- interstitial C at the interfaces of SiO2 with both polar surfaces of 4H-SiC, 4H-SiC(0001) Si-face/SiO2 interface 1, site 4.2 Å on the 4H-SiC side, 1 C and 2 Si bonds at charge +2 vs. 1 C and 3 Si bonds at charge -2: HSE06 (remark: one site in one model; shallow levels aren't counted; a lower state of another sort isn't counted; its depth differs with its charge) lowest-formation-energy charge state with the Fermi level at the valence band edge of 4H-SiC 2 e, stable defect charge in the n-type limit (E_F = E_CBM) of 4H-SiC -1 e